With B2GP-PLYP-D3(BJ)//ωB97X-D3(BJ), we obtain for the gas-phase dissociation NbCl5(NHMe2) → NbCl5 + HNMe2 (remark: not checked against measurements) a bond dissociation energy (BDE) at 0 K of 1.28 eV.
With CCSD(T)//ωB97X-D3(BJ), we obtain for the gas-phase dissociation GaMe3(OMe2) → GaMe2(OMe2) + CH3 (remark: not checked against measurements) a bond dissociation energy (BDE) at 0 K of 3.37 eV.
With CCSD(T)//ωB97X-D3(BJ), we obtain for the gas-phase dissociation AlBr3(PMe3) → AlBr3 + PMe3 (remark: not checked against measurements) a bond dissociation energy (BDE) at 0 K of 1.58 eV.
Calculations on the gas-phase dissociation MgCp(OtBu) → MgCp + OtBu with r2SCAN-D4//ωB97X-D3(BJ) (remark: not checked against measurements) yield a bond dissociation energy (BDE) at 0 K of 3.92 eV.
Calculations on the gas-phase dissociation TaF4(OH) → TaF4 + OH with CCSD(T)//ωB97X-D3(BJ) (remark: not checked against measurements) yield a bond dissociation energy (BDE) at 0 K of 5.02 eV.
Calculations on the gas-phase dissociation BMe2(SiMe3) → BMe(SiMe3) + CH3 with B2GP-PLYP-D3(BJ)//ωB97X-D3(BJ) (remark: not checked against measurements) yield a bond dissociation energy (BDE) at 0 K of 4.15 eV.
With r2SCAN-D4//ωB97X-D3(BJ), we obtain for the gas-phase dissociation CoEt(CO)4 → CoEt(CO)3 + CO (remark: not checked against measurements) a bond dissociation energy (BDE) at 0 K of 1.16 eV.
Calculations on the gas-phase dissociation Zr(NHtBu)(OMe)3 → Zr(NHtBu)(OMe)2 + OCH3 with PBE0-D3(BJ)//ωB97X-D3(BJ) (remark: not checked against measurements) yield a bond dissociation energy (BDE) at 0 K of 4.65 eV.
Calculations on the gas-phase dissociation Sc(allyl)3 → Sc(allyl)2 + allyl with r2SCAN-D4//ωB97X-D3(BJ) (remark: not checked against measurements) yield a bond dissociation energy (BDE) at 0 K of 2.80 eV.
Calculations on the gas-phase dissociation IrCp(vtms)(CO) → Ir(vtms)(CO) + Cp (vtms: vinyltrimethylsilane) with PBE0-D3(BJ)//ωB97X-D3(BJ) (remark: not checked against measurements) yield a bond dissociation energy (BDE) at 0 K of 4.07 eV.
Calculations on the gas-phase dissociation Fe(chd)(CO)3 → Fe(CO)3 + chd (chd: 1,3-cyclohexadiene) with B2GP-PLYP-D3(BJ)//ωB97X-D3(BJ) (remark: not checked against measurements; the double hybrid and the other functionals disagree; spin-contaminated) yield a bond dissociation energy (BDE) at 0 K of 3.83 eV.
Calculations on the gas-phase dissociation MnCp(CO)2(NH3) → Mn(CO)2(NH3) + Cp with ωB97M-V//ωB97X-D3(BJ) (remark: not checked against measurements; the double hybrid and the other functionals disagree; spin-contaminated) yield a bond dissociation energy (BDE) at 0 K of 3.88 eV.
With r2SCAN-D4//ωB97X-D3(BJ), we obtain for the gas-phase dissociation Se(NH2)(NHtBu) → Se(NHtBu) + NH2 (remark: not checked against measurements) a bond dissociation energy (BDE) at 0 K of 2.03 eV.
Calculations on the gas-phase dissociation SbMe2(NEtMe) → SbMe(NEtMe) + CH3 with PBE0-D3(BJ)//ωB97X-D3(BJ) (remark: not checked against measurements) yield a bond dissociation energy (BDE) at 0 K of 2.38 eV.
With B2GP-PLYP-D3(BJ)//ωB97X-D3(BJ), we obtain for the gas-phase dissociation Zn(dmp)2 → Zn(dmp) + dmp (dmp: 3-dimethylaminopropyl) (remark: not checked against measurements) a bond dissociation energy (BDE) at 0 K of 3.32 eV.
With PBE0-D3(BJ)//ωB97X-D3(BJ), we obtain for the gas-phase dissociation MnCp(C2H4)(CO)2 → MnCp(CO)2 + C2H4 (remark: not checked against measurements; the double hybrid and the other functionals disagree; a ground state's spin is unsure) a bond dissociation energy (BDE) at 0 K of 1.17 eV.
Calculations on the gas-phase dissociation ZnMePh → ZnMe + Ph with CCSD(T)//ωB97X-D3(BJ) (remark: not checked against measurements) yield a bond dissociation energy (BDE) at 0 K of 3.76 eV.
Calculations on the gas-phase dissociation S(NEt2)2 → S(NEt2) + NEt2 with B2GP-PLYP-D3(BJ)//ωB97X-D3(BJ) (remark: not checked against measurements) yield a bond dissociation energy (BDE) at 0 K of 1.91 eV.
Calculations on bond scission in a free TeCl(NiPr2) molecule to form TeCl and NiPr2 with PBE0-D3(BJ)//ωB97X-D3(BJ) (remark: not checked against measurements) yield a bond dissociation energy (BDE) at 0 K of 1.95 eV.
With ωB97M-V//ωB97X-D3(BJ), we obtain for the gas-phase dissociation Pt(CO)3(PMe3) → Pt(CO)3 + PMe3 (remark: not checked against measurements) a bond dissociation energy (BDE) at 0 K of 1.20 eV.
With r2SCAN-D4//ωB97X-D3(BJ), we obtain for the gas-phase dissociation SbCl2(NHtBu) → SbCl2 + NHtBu (remark: not checked against measurements) a bond dissociation energy (BDE) at 0 K of 2.51 eV.
With r2SCAN-D4//ωB97X-D3(BJ), we obtain for the gas-phase dissociation TePhCl → TeCl + Ph (remark: not checked against measurements) a bond dissociation energy (BDE) at 0 K of 2.49 eV.
With CCSD(T)//ωB97X-D3(BJ), we obtain for the gas-phase dissociation LaCl2(OSiMe3) → LaCl(OSiMe3) + Cl (remark: not checked against measurements) a bond dissociation energy (BDE) at 0 K of 5.24 eV.
Calculations on the gas-phase dissociation ZrH(vinyl)3 → Zr(vinyl)3 + H with ωB97M-V//ωB97X-D3(BJ) (remark: not checked against measurements) yield a bond dissociation energy (BDE) at 0 K of 3.01 eV.